* Tl2Dy2ZrSe6 [#12]: r²SCAN+rVV10 electron band mass 0.77 m₀